First-principles data

r2SCAN+rVV10 predicts that Tc2HgYO8 (space group P-3m1) has a nearest-neighbour Tc–O distance of 1.69 Å, a nearest-neighbour Y–O distance of 2.24 Å and a nearest-neighbour Hg–O distance of 3.09 Å. r2SCAN+rVV10 predicts that ReK2Br2Cl4 (space group C2/m) has an electric field gradient Vzz at K of 0.25 ×10²¹ V/m², an electric field gradient asymmetry η at the potassium nucleus of 0.31, an abs(CQ) for K of 0.362 MHz, a position of the highest-frequency peak in the potassium NQR spectrum of 0.184 MHz, an electric field gradient Vzz at Re of 7.61 ×10²¹ V/m² and an electric field gradient asymmetry η at the rhenium nucleus of 0.04. r2SCAN gives InLiAs (space group P-3m1) an energy above hull (E_hull) of 0.0 meV atom⁻¹, an atomisation energy per atom of 2.85 eV atom⁻¹ and a ρ_calc of 4.76 g/cc. r2SCAN predicts that Pd5Ni4 (space group I4/mmm) has an ωp of 5.59 eV, a root mean square (RMS) electron velocity on the Fermi surface of 5.24 ×10⁵ m/s, a ρ·λ of 10.0 ×10⁻¹⁶ Ω m², a lowest free-carrier plasma energy of 5.51 eV, an ωp,max of 5.77 eV and a best-axis ρλ of 8.95 ×10⁻¹⁶ Ω m².